Calculated properties

germanium (Ge), As–P complex (As_Ge–P_Ge), at the measured lattice, charge 0, atom: Ge with 1 P at 2.33 Å and 3 Ge at 2.44 to 2.46 Å, 2.3 Å from the defect by r2SCAN => Bader charge of Ge (ground state) 0.18 e, change in the Bader charge of Ge (from the perfect crystal) 0.18 e